Simulation summary

r2SCAN+rVV10 predicts that an m-ZrO2 (010) slab in vacuum (P21/c, 6 cation layers) (after adsorption of 2 H2O per 27 Å² on each of the two surfaces) (remark: not checked against measurements) has a cation-plane spacing d(1–2), numbered from the outermost plane, mean of top and bottom of 2.624 angstrom, a cation-plane spacing d(2–3), numbered from the outermost plane, mean of top and bottom of 2.620 angstrom and a cation-plane spacing d(3–4), numbered from the outermost plane, mean of top and bottom of 2.618 angstrom.